First-principles data

| formula | system | functional | remark | result |
|---|---|---|---|---|
| the reaction SiC(CH3)(CHC(CH3)(O))(O)* → acac* + Si* on Rh(100) | acac: acetylacetonate | rev-vdW-DF2 | - | stretched C-Si bond length in the TS geometry (bond breaking) 2.23 angstrom; magnitude of the imaginary frequency at the transition state in the rigid-slab approximation 104 1/cm; net Bader charge of the adsorbate at the transition state -0.15 e; ΔZPE‡ (forward) 0.00 eV |
| •N≡Si2Ga dangling bond with an added F, near the interface of Si₃N₄ on polar-face Al₀.₂₅Ga₀.₇₅N | amorphous Si₃N₄ on Al₀.₂₅Ga₀.₇₅N(0001) (metal polarity), interface 1, 1.4 Å into the Si₃N₄ | HSE06 | one site in one model; shallow levels aren't counted; a lower structure may be missing; the passivant doesn't stay bonded at the defect; the defect moves or rebonds away from this site; a nearby site is lower; a lower state of another sort isn't counted; the carrier is trapped on other atoms nearby | equilibrium trap charge state with the Fermi level at Ev of Al₀.₂₅Ga₀.₇₅N 1 e; thermodynamically stable charge state at EF = E_CBM in Al₀.₂₅Ga₀.₇₅N -2 e |
| sphalerite-type GaN with Be and Ge occupying 16.7% and 16.7% of the cation sublattice, respectively | cell and ions relaxed to zero stress, single Ga₃₂Be₈Ge₈N₄₈ SQS cell | r2SCAN+rVV10 | not checked against measurements | relative energy with respect to the wurtzite phase -12.3 meV per formula unit |
| amorphous 5:1:3 indium-gallium-zinc oxide | Zn atom (bonded to 4 O; 3.87 Å from the defect) at an O vacancy (charge +2; the missing O was bonded to 1 In, 1 Ga and 1 Zn; nearest metals Ga at 1.8 Å, Zn at 2.1 Å, In at 2.4 Å, Zn at 3.3 Å and In at 3.4 Å) | LAK on r2SCAN geometries | such values missed their lab check; a learned potential made the glass | ⁶⁷Zn quadrupole coupling C_Q (eQV_zz/h) -18.5 MHz |